Computed values

Q: What does BEEF-vdW give for NiAs-type PtSn (space group P63/mmc) (+2.25% biaxial strain in the (11-20) plane)?
A: The density of states N(E) averaged over approximately EF ± 0.2 eV is 0.462 states/eV per atom, the mean carrier speed at the Fermi energy is 8.045 10⁵ m/s, the energy difference ΔE with respect to the unstrained lattice is 10.11 meV/atom and the mean in-plane stress σ∥ (positive = tensile) is 3.260 GPa.

Task: estimate the r²SCAN result for TaCu2 (space group Fd-3m, no. 227).
Answer: density of states N(E) averaged over approximately EF ± 0.2 eV 1.766 states/eV per atom, arithmetic mean of the Voigt and Reuss shear moduli 50.47 GPa, VRH-averaged elastic modulus E 139.1 GPa, C11 258.1 GPa, C12 157.2 GPa and C44 50.49 GPa

Task: estimate the r²SCAN result for V2MoTiN4 (space group P-6m2).
Answer: density of states N(E) averaged over approximately EF ± 0.2 eV 0.564 states/eV per atom, arithmetic mean of the Voigt and Reuss shear moduli 210.0 GPa, VRH-averaged elastic modulus E 519.6 GPa, C11 560.2 GPa, C12 194.7 GPa and C13 181.2 GPa

Task: estimate the r²SCAN result for TaPt2Pd (space group Pmmn, no. 59) (-0.8% biaxial strain parallel to (001)).
Answer: density of states N(E) averaged over approximately EF ± 0.2 eV 0.393 states/eV per atom, energy difference ΔE with respect to the unstrained lattice 2.853 meV/atom and mean in-plane stress σ∥ (positive = tensile) -3.739 GPa

Q: What does LDA give for IrRh7 (space group Fm-3m, no. 225)?
A: The density of states N(E) averaged over approximately EF ± 0.2 eV is 1.292 states/eV per atom.

Task: estimate the r²SCAN result for AuSb (space group P21/m, no. 11).
Answer: density of states N(E) averaged over approximately EF ± 0.2 eV 0.403 states/eV per atom and mean carrier speed at the Fermi energy 10.98 10⁵ m/s

Task: estimate the PBEsol result for Ti5Pt4Al (space group P4/mmm).
Answer: density of states N(E) averaged over approximately EF ± 0.2 eV 1.120 states/eV per atom

Task: estimate the PBEsol result for Pt3Mn4 (space group R3) (at 15 GPa) (remark: not the ground state; doubtful: the cells may be in different spin or electronic states, so their differences needn't come from the stated change).
Answer: density of states N(E) averaged over approximately EF ± 0.2 eV 1.253 states/eV per atom, largest on-site spin moment 1.520 μ_B and spin polarization near the Fermi level 3.76 %

Task: estimate the r²SCAN-L result for NiS2 (space group R-3m).
Answer: density of states N(E) averaged over approximately EF ± 0.2 eV 0.521 states/eV per atom and mean carrier speed at the Fermi energy 2.940 10⁵ m/s

Task: estimate the r²SCAN result for Ti3Nb3Au2 (space group R32, no. 155).
Answer: density of states N(E) averaged over approximately EF ± 0.2 eV 0.619 states/eV per atom

Q: What does HSE12 give for WNi4 (space group I4/m) (on the lattice of MnNi4)?
A: The density of states N(E) averaged over approximately EF ± 0.2 eV is 0.438 states/eV per atom.

Task: estimate the SOGGA11 result for Nb7Pt (space group I4/mmm) (on the lattice of V7Pt).
Answer: density of states N(E) averaged over approximately EF ± 0.2 eV 0.674 states/eV per atom